Simulation summary

We ran r2SCAN shifted to the HSE06 gap on the aluminum tungsten selenide AlW4Se8 (space group F-43m) and found that its direct-transition absorption coefficient α(589 nm) is 9.7 per μm and its ideal solar conversion efficiency of a 0.5 micron thick PV cell without phonon-assisted absorption is 16.6 %.